According to DFT (r2SCAN), the (10-10) surface of YRhIn (P-62m) (12.8 Å film) has a surface energy of 1.35 J m-2.
According to rev-vdW-DF2, the (010) surface of YIrGe (Pnma) (4.3 Å film) has a WF of 3.35 eV.
According to DFT (PBEsol), the (0001) surface of Cu2Ni3Ge2 (R-3m) (12.3 Å film) has a theoretical E<sub>g</sub> of 0.00 eV.
According to r2SCAN+SOC, Zn substituting for Ag (next to 12 Ag) in RhAg7 (Fm-3m) (14.3% Zn) has a mean density of states in a window of roughly ±0.4 eV centred on E<sub>F</sub> of 0.380 states/eV per atom.
According to DFT (r2SCAN), YNb<sub>2</sub>Fe<sub>2</sub> intermetallic (I4/mmm, #139) has a mean density of states in a window of roughly ±0.4 eV centred on E<sub>F</sub> of 0.684 states/eV per atom.
According to DFT (LDA), W2GeSi3 (Immm) (remark: doubtful: it includes the strain energy of another functional's geometry) has a formation energy of -0.30 eV atom⁻¹.
According to hybrid DFT (HSE06), the (100) surface of HgSe (mercury selenide) (Pmn2<sub>1</sub>, #31) (3.9 Å film) has a surface energy of -0.02 J m-2.
At the PET-OMat-S (machine-learned potential) level, a neutral indium vacancy (site 1 of 4) in In<sub>4</sub>Ga<sub>2</sub>P<sub>3</sub>Sb<sub>3</sub> (P1, #1) (36-atom cell, from the pure elements) shows an energy of formation of 2.02 eV.
According to hybrid DFT (HSE06), a bismuth-on-molybdenum substitution in A15 Mo<sub>3</sub>Ge (Pm-3n, #223) (1 in 24) has a mean density of states in a window of roughly ±0.4 eV centred on E<sub>F</sub> of 0.428 states/eV per atom.
At the hybrid DFT (HSE06) level, VNiGa (P-6m2) (remark: doubtful: it includes the strain energy of another functional's geometry) shows a formation energy of -0.21 eV atom⁻¹.
According to hybrid DFT (HSE06), a nickel-on-copper substitution (7-fold site) in SrCuBi intermetallic (R3m, #160) (1 in 8) has a mean density of states in a window of roughly ±0.4 eV centred on E<sub>F</sub> of 0.134 states/eV per atom.
According to r2SCAN+D3(BJ)-ATM, a neutral aluminum-on-titanium antisite in Ti<sub>2</sub>Cu<sub>3</sub>Al intermetallic (P6<sub>3</sub>/mmc, #194) (36-atom cell) has a mean density of states in a window of roughly ±0.4 eV centred on E<sub>F</sub> of 0.601 states/eV per atom, a DOS spin polarization near E<sub>F</sub> of 10.06 %, a total magnetic moment per cell of 14.92 μ_B and a maximum site-projected spin moment of 1.168 μ_B.
According to HSE03, a (001) slab of ZnInGa intermetallic (about 12 Å thick (on the ordered crystal's own axes)) has a theoretical E<sub>g</sub> of 0.00 eV.
According to BEEF-vdW, a titanium-on-ytterbium substitution in cubic Laves phase YbCo<sub>2</sub> (12.5% Ti) (remark: doubtful; 4f moments left out) has a mean density of states in a window of roughly ±0.4 eV centred on E<sub>F</sub> of 1.165 states/eV per atom, a DOS spin polarization near E<sub>F</sub> of -63.73 %, a total magnetic moment per cell of 18.8 μ_B and a maximum site-projected spin moment of 1.401 μ_B.
At the hybrid DFT (HSE06) level, a neutral tungsten-on-zirconium antisite in ordered ZrW<sub>0.5</sub>Mo<sub>1.5</sub> (R-3m, #166) (24-atom cell) shows a mean density of states in a window of roughly ±0.4 eV centred on E<sub>F</sub> of 0.396 states/eV per atom.
According to DFT (PBEsol), neutral copper at an interstitial site in CdHgZnS<sub>3</sub> (cadmium mercury zinc sulfide) (P3m1, #156) (24-atom cell, from the pure elements) has an energy of formation of 1.47 eV.